First-principles data

* β-silicon nitride, interstitial Pt, lowest-energy configuration for each charge state: r2SCAN (remark: the supercell may bias an open shell's anisotropy; not checked against measurements) slope of the formation energy with tensile biaxial strain in the (001) plane (charge +1, Fermi level at the valence band top) -114 meV/%, slope of the formation energy with tensile strain under uniaxial stress along [100] (charge +1, Fermi level at the valence band top, minimum over orientations) -105 meV/%, slope of the formation energy with tensile strain under uniaxial stress along [100] (charge +1, Fermi level at the valence band top, maximum over orientations) 48 meV/%